one-shot HSE06 on r2SCAN+rVV10 orbitals and geometries run on antipolar o-HfO2 (010) film (Pbca, freestanding, 6 cation layers thick), indices based on a 10.0 × 5.2 × 5.0 Å unit cell, -3% in-plane biaxial strain, no adsorbates (remark: not checked against measurements) finished: E_surf (mean of both faces, relative to the equally strained crystal) = 1.88 J/m2, energy with respect to strain-free monoclinic bulk (P21/c) = 608.5 meV per cation, energy of the corresponding bulk at the same strain with respect to unstrained monoclinic (P21/c) bulk = 147.0 meV per cation
HSE06 on r2SCAN+rVV10 geometries run on freestanding (100)-oriented cubic Fm-3m ZrO2 thin film with a thickness of 2 cation layers, both faces clean, not allowed to lower its symmetry (remark: not checked against measurements; keeps its phase only while its symmetry is held) finished: E_surf (mean of both faces) = 2.78 J/m2, relative energy ΔE referenced to monoclinic P21/c bulk = 2407.2 meV per cation, magnitude of the vacuum potential step across the slab = 0.00 eV
r2SCAN on r2SCAN+rVV10 geometries run on a free-standing (101) film of 6 cation layers cut from polar orthorhombic (Pca21) Hf0.5Zr0.5O2, polar axis c, Hf and Zr in alternate planes, with 3 H2O taken up on each face and 1 × (H⁺ taken off on the positive face and H⁺ added on the negative face) per 37 Å² cell (remark: not checked against measurements) finished: E_surf (mean of both faces, relative to the crystal and free H2O at 0 K) = -0.15 J/m2, energy above the monoclinic bulk (space group P21/c), with H2O referenced to the free molecule at 0 K = -2.4 meV per cation, bulk energy of the parent phase with respect to monoclinic P21/c bulk = 54.6 meV per cation, H2O adsorption energy per cell relative to the bare film (negative = favorable) = -9.248 eV
one-shot HSE06 on r2SCAN+rVV10 orbitals and geometries run on a free-standing (100) film of 6 cation layers cut from brookite (Pbca) TiO2, indexed on a 9.2 × 5.4 × 5.1 Å cell, with 1 HCl taken up on each face per 28 Å² cell (remark: not checked against measurements) finished: E_surf (mean of both faces, relative to the crystal and free HCl at 0 K) = 0.36 J/m2, mean HCl uptake energy per molecule, relative to the adsorbate-free film (negative if downhill) = -1.064 eV